| formula | space group | theory | result |
|---|---|---|---|
| Cs3LiFeO4 | Cc | r²SCAN+U | m_h* at 13° from [101] 5.8 m_0; b-axis hole effective mass 6.9 m_0; m_h* at 13° from [101̄] 22 m_0 |
| Hf₂Ir₂BiSb | Pm | r²SCAN | b-axis hole effective mass 0.43 m_0; valence-band hole effective mass at an angle of 15° to the reciprocal axis a* 0.49 m_0; hole band mass in a direction inclined at 15° to [001] 0.59 m_0 |